Calculated properties

| formula | space group | system | theory | remark | result |
|---|---|---|---|---|---|
| Sr₂Ni₃ | Cmce | (110) surface plane, thickness t = 6.7 Å | LDA | - | density of states within about 0.4 eV of the Fermi energy 1.030 states/eV per atom |
| Cu₃Al₂GaTe₆ | P31m | - | r²SCAN | - | compression modulus 52 GPa |
| CsInBr₂ | C2/c | - | MGGAC | - | calculated largest energy gap near the Fermi level 2.816 eV; calculated energy gap between occupied and unoccupied states 2.816 eV |
| NbMnAs | P6̄2m | (101̄0) surface plane, thickness t = 22.3 Å | r²SCAN | not the ground state | density of states within about 0.2 eV of the Fermi energy 0.661 states/eV per atom; spin polarisation in the vicinity of the Fermi level -8.60 %; largest atomic spin magnetic moment 4.171 Bohr magnetons |
| Ir₄Rh₄Ni | I4/mmm | (110) surface plane, thickness t = 11.3 Å | r²SCAN | - | surface energy 2.7 J m⁻² |
| ordered In₀.₅Ga₀.₅Se | R3m | - | r2SCAN+rVV10 | - | calculated largest energy gap near the Fermi level 0.935 eV; calculated energy gap between occupied and unoccupied states 0.935 eV |
| AlTiSiN | P6₃mc | (112̄0) surface plane, thickness t = 5.7 Å | r²SCAN | doubtful: the cells may differ in a second way, such as a distortion that only some of them made, so their differences needn't come from the stated change | density of states within about 0.2 eV of the Fermi energy 0.377 states/eV per atom |
| Heusler DyPd₂In | - | (110) surface plane, thickness t = 4.7 Å | GGA-PBEsol | - | net magnetization 1.1 Bohr magnetons per atom |
| ε-InSe | P6̄m2 | Y_In defect (site 2 of 2), substituted fraction x = 1/16 | rVV10 | - | ΔE_sub -1.4 eV |
| Y₅Cu₄Ga | P4/mmm | - | r2SCAN+D3(BJ) | doubtful: it includes the strain energy of another functional's geometry | formation energy from the elements -0.3 eV per atom |
| Cu2ZrF8 | I422 | (101) surface, 9.4 Å film | r²SCAN | - | CBM depth below vacuum 7.0 eV |
| Sc₆TeO₁₂ | R3̄ | (101̄1) surface plane, thickness t = 11.8 Å | GGA-PBEsol | - | VBM depth below vacuum 6.2 eV |
| BeZnCd₈S₄Te₆ | Pm | - | PET-OMat-S (machine-learned potential) | - | atomic volume 30 A^3/atom |
| GdScSi | I4/mmm | (100) surface plane, thickness t = 4.2 Å | HSE | - | density of states within about 0.2 eV of the Fermi energy 0.440 states/eV per atom; spin polarisation in the vicinity of the Fermi level 95.77 %; largest atomic spin magnetic moment 7.307 Bohr magnetons |
| CuZnAs | P3̄m1 | - | HSE | doubtful: it includes the strain energy of another functional's geometry | formation energy from the elements 0.0 eV per atom |
| rutile RuO₂ | - | P_Ru defect, 25% P doping | SCAN | - | density of states within about 0.4 eV of the Fermi energy 0.320 states/eV per atom |
| BaPtBi₃ | P1 | Cs_Ba defect, substituted fraction x = 1/6 | r²SCAN | - | density of states within about 0.4 eV of the Fermi energy 0.479 states/eV per atom |
| Y₅Ag₂In | I4/mcm | neutral V_In defect, 32 atoms per supercell, pure elements as reference | r2SCAN+D3(BJ)-ATM | - | E_f 2.8 eV |
| Ga₄B₂As₅Sb | P3m1 | - | r²SCAN | - | formation energy from the elements -0.1 eV per atom |
| Mg₂LaInSi | I4mm | (100) surface plane, thickness t = 6.6 Å | GGA-PBEsol | - | work function Φ 3.7 eV |
| delafossite CuAlO₂ | R3̄m | Ir_Al defect, substituted fraction x = 1/7 | HSE | - | calculated largest energy gap near the Fermi level 3.165 eV; calculated energy gap between occupied and unoccupied states 3.165 eV |
| MgZn₂Al₂ | I4/mmm | (100) surface plane, thickness t = 5.8 Å | r²SCAN | - | work function Φ 4.2 eV |
| Mg₂Rh₄AlSi | P4/mmm | - | MACE-MPA-0 (machine-learned potential) | - | atomic volume 14 A^3/atom |
| Mn₄Al₃ | - | (001)-oriented slab, ~10 Å slab cut parallel to the {100} planes of the cubic parent structure | LDA | - | work function Φ 3.8 eV |
| HfTi₅N₅ | C2/m | - | LDA | - | density of states within about 0.4 eV of the Fermi energy 0.479 states/eV per atom |
| MgYPd | P6̄2m | (101̄0) surface plane, thickness t = 12.8 Å | r2SCAN+D3(BJ)-ATM | - | work function Φ 3.1 eV |
| D022 VAl₃ | - | Ga_Al defect (site 1 of 2), substituted fraction x = 1/27 | r²SCAN | - | ΔE_sub 0.1 eV |
| Hf₆NS | P3̄1c | neutral V_S defect, 32 atoms per supercell, pure elements as reference | r²SCAN | - | E_f 3.4 eV |
| SrAg₂ | C2/c | - | optPBE-vdW | - | density of states within about 0.4 eV of the Fermi energy 0.393 states/eV per atom |
| In5AlN5As | P1 | Cd substituting for In (site 3 of 5), 1 in 10 | SG4 | doubtful: it includes the strain energy of another functional's geometry | ΔE_sub 0.8 eV |
| Zr₂PtAu₃ | P4mm | Hf_Zr defect (next to 6 Au and 4 Pt), substituted fraction x = 1/8 | HSE | doubtful: it includes the strain energy of another functional's geometry | ΔE_sub 0.0 eV |
| Rh5Zn | - | (101) film, about 10 Å thick ({331} on the underlying cubic axes) | GGA-PBEsol | - | lattice constant a 2.692 Å; cell length b 11.45 Å; average nearest-neighbour interatomic distance 2.591 Å; geometric thickness (center to center of the outermost atoms) 9.359 Å |